DFT results

MgRhCuSn (F-43m), (110) surface, 11.1 Å film
functional: BEEF-vdW
work function: 4.35 eV

Cu7Pd2(11-20) (P-31m), film 4.5 angstroms in thickness
functional: BEEF-vdW
work function: 4.87 eV

HfZrMoZn (P4mm), (110) surface, 7.1 Å film
functional: r2SCAN+SOC
work function: 4.31 eV

AuAg3 (C2/m), (010) surface, 4.3 Å film
functional: r2SCAN meta-GGA
remark: doubtful
work function: 4.51 eV

Co4LaB4(001) (P4_2/n), film 5.6 angstroms in thickness
functional: r2SCAN+rVV10
work function: 4.00 eV

Cr8W(110) (I4/mmm), film 18.2 angstroms in thickness
functional: TASK
work function: 4.43 eV

CoIrHfSc(110) (F-43m), film 4.5 angstroms in thickness
functional: DFT (PBEsol)
work function: 3.87 eV

Ta2S, P substituting for S in a sheet, 1 in 8
functional: optB88-vdW
remark: doubtful
work function: 4.36 eV

Pt2TiHfSe8, Al_Pt defect (site 1 of 2) in a sheet, 1 out of 4
functional: rMS-RPBEl
work function: 5.42 eV

CuZrLa(001) (Cmcm), film 7.4 angstroms in thickness
functional: DFT (PBEsol)
work function: 3.54 eV

CoRh(110) (P4/mmm), film 9.2 angstroms in thickness
functional: HISS
remark: doubtful: the run may have ended in a false, metastable or unconverged electronic or spin state
work function: 4.09 eV

AuLa2Ge(110) (P4/mmm), film 5.1 angstroms in thickness
functional: BLYP
work function: 2.21 eV

Al2Y4La, film, in (11-20) orientation,, approximately 8 Å thick, indexed in the ordered unit cell, with In on the outermost Al sites
functional: HSE06 hybrid DFT
work function: 3.43 eV

V5Ti(110) (C2/m), film 14.5 angstroms in thickness
functional: r2SCAN meta-GGA
work function: 3.85 eV

Mn4WNb5(110) (P4/mmm), film 6.5 angstroms in thickness
functional: r2SCAN meta-GGA
work function: 4.48 eV

Al3Ni2CoZr3(10-10) (P-62m), film 5.9 angstroms in thickness
functional: DFT-LDA
work function: 3.76 eV